DFT results

compound & space group & case & functional & remark & specific surface energy [J m⁻²] \\
\hline
Ba$_4$IrCuZn$_2$ & No. 187 & (11$\bar{2}$0)-oriented surface, 11.1 Å slab & PBEsol & - & 0.58 \\
Ti2IrGe2 & P4/mnc & (100) surface, 9.6 Å film & HSE03 & doubtful: it includes the strain energy of another functional's geometry & 1.57 \\
Ta$_5$W$_4$Pd & No. 123 & (110)-oriented surface, 9.1 Å slab & PBEsol & - & 2.88 \\
Hf$_4$VC$_5$ & No. 139 & (001)-oriented surface, 11.2 Å slab & PBEsol & - & 1.88 \\